formula  space group  method  result
radium chromium tungsten oxide Ra2CrWO6  I4/mmm  r2SCAN+U+rVV10  max. atomic moment 3.06 μ_B; spontaneous magnetization 0.00 T; ferromagnetic stabilization energy relative to the lowest competing magnetic order -18 meV per magnetic atom
palladium selenite (PdSeO3)  P21/m  DFT-HSE06  theoretical smallest valence-to-conduction band separation at the same k-point 3.22 eV
iron cobalt phosphide FeCo3P2  Pmn21  DFT-r2SCAN  average volume per atom 10.7 Å³/atom
LiBeAs  P4/nmm  r2SCAN+rVV10  theoretical band gap 1.39 eV
BeLi2SiS4  I-4  DFT-HSE06  theoretical band gap 4.23 eV
Mn5Si3C  P63/mcm  DFT (LDA)  average volume per atom 10.0 Å³/atom
Na2HgSnS4  Pc  DFT-r2SCAN  average volume per atom 27.3 Å³/atom
yttrium iron carbide Y3Fe2C3  I4/mmm  DFT-r2SCAN  ρ_calc 5.34 g/cm^3; energy relative to the most stable decomposition products 91 meV/atom; cohesive energy E_c 5.82 eV per atom; density of states at the Fermi energy 0.53 per eV per atom